Simulation summary

Calculations on MgVN2(11-20) [R-3m] (4.3 Å thick layer) with DFT-HSE06 (remark: doubtful: this k-mesh is coarse for a metal) yield a conduction band minimum below the vacuum level of 3.28 eV.

Calculations on Hg3S2Se(010) [Cmc21] (10.9 Å thick layer) with DFT-PBEsol yield a conduction band minimum below the vacuum level of 5.01 eV.

With r2SCAN+D3(BJ)-ATM, we obtain for a neutral S-on-P antisite in a sheet of CaPS3 (40-atom cell) (remark: doubtful) a conduction band minimum below the vacuum level of 4.71 eV.

With WC, we obtain for the (11-20) surface of CdAl4Sb4S [R3m] (6.5 Å film) a conduction band minimum below the vacuum level of 4.58 eV.

Calculations on cobalt phosphoselenide(001) [P213] (11.0 Å thick layer) with DFT (LDA) yield a conduction band minimum below the vacuum level of 5.04 eV.

Calculations on the (11-20) surface of BaMnPtO6 [P312] (5.1 Å film) with r2SCAN+rVV10 yield a conduction band minimum below the vacuum level of 5.81 eV.

Calculations on BaOsF6(11-20) [R-3m] (11.3 Å thick layer) with DFT-HSE06 yield a conduction band minimum below the vacuum level of 4.84 eV.

With HSE03, we obtain for Cd4ZnS3Se2(010) [Cm] (4.1 Å thick layer) a conduction band minimum below the vacuum level of 3.50 eV.

With MS-B86bl, we obtain for Mg2Cd3S2Se3(010) [Cm] (4.2 Å thick layer) a conduction band minimum below the vacuum level of 3.20 eV.

Calculations on a nanosheet of HfZrS2Se2 [Pm] (2-layer) with DFT-PBEsol yield a conduction band minimum below the vacuum level of 5.19 eV.

Calculations on gadolinium disulfide(001) [P21/c] (15.5 Å thick layer) with DFT-HSE06 yield a conduction band minimum below the vacuum level of 3.79 eV.

With DFT (LDA), we obtain for a nanosheet of VSe2H [R3m] (1 layer thick) a conduction band minimum below the vacuum level of 4.56 eV.